With HSE06 on r2SCAN+rVV10 geometries, we obtain for vacancy-compensated K-doped ZrO2 (monoclinic, P21/c) with 6.25% K on cation sites and 4.69% vacancies on O sites (fully relaxed, single Zr30K2O61 SQS) (remark: not checked against measurements) a theoretical bandgap (counting any defect levels) of 4.9 eV.